{"compound": "(112̄0) Mg₂Ni₃In surface", "space_group": "P6₃/mmc", "system": "7.6 Å thick film", "method": "HSE12s", "calculated VBM–CBM gap [eV]": 0.00}
{"compound": "K2PdS2", "space_group": "Immm", "system": "(100) surface, 5.4 Å film", "method": "hybrid DFT (HSE06)", "calculated VBM–CBM gap [eV]": 0.00}